DFT results

CsBiSe<sub>2</sub> (R-3m) / LDA / average electron effective mass 0.16 m_e
ordered Na<sub>1.25</sub>Li<sub>0.75</sub>Te (P-43m) / PBEsol+D3(BJ) / average electron effective mass 0.23 m_e